α-GeTe (R3m), Br on Te's site
functional: HSE
minimum Br–Ge interatomic distance in charge state +1: 2.92 Å
displacement of Br from the lattice site in charge state +1: 0.20 Å